First-principles data

| Crystal | System | Method | Remark | Result |
|---|---|---|---|---|
| fluorite AuAl2(110) with 7.8 O atoms per nm², deposited at random and annealed | mean of 2 samples, 153 Å² surface cell | r2SCAN meta-GGA | the bare face reconstructs in this cell | avg. Al-O bond length, deposit–substrate 1.77 angstrom |
| Al-terminated CsCl-type NiAl(100) with an ordered adlayer of one O atom per primitive surface cell | (1×1) surface cell | r2SCAN meta-GGA | the layer's order was imposed | avg. Al-O bond length, deposit–substrate 1.77 angstrom |
| Al-terminated θ-CuAl2(110) under a thin melt-quenched SiO2 layer | layer of 39 atoms per nm², mean of 2 samples, cut with its top layer 1.35 Å above the next (Al) layer, termination variant 1, 163 Å² surface cell | r2SCAN meta-GGA | a learned potential made the layer | avg. Al-O bond length, deposit–substrate 1.83 angstrom; avg. Al-Si bond length, deposit–substrate 2.58 angstrom |
| Al-terminated θ-CuAl2(100) with 7.8 O atoms per nm², deposited at random and annealed | 115 Å² surface cell, as-cut distance 1.09 Å from the topmost layer to the (Al) layer beneath, average of 2 structures | r2SCAN meta-GGA | the bare face reconstructs in this cell | avg. Al-O bond length, deposit–substrate 1.83 angstrom |